| crystal | case | theory | distance from Co to Sb (the 4 nearest Sb) [Å] |
|---|---|---|---|
| zinc blende GaSb | Co_Ga center, -1 charge state with 3 unpaired e⁻ | PBEsol | 2.48 |